Computed values

r2SCAN+rVV10 predicts that ferroelectric orthorhombic ZrO₂ (space group Pca21) with 3.12% of the anion sites occupied by Se (stress-free, Zr32O62Se2 cell) has a mean static dielectric constant at fixed strain of 27.9, a static dielectric tensor component ε11 at fixed strain, with 1 along the long axis a of 23.5, a clamped static relative permittivity along b of 27.8 and an εc at fixed strain (static, polar axis) of 32.5.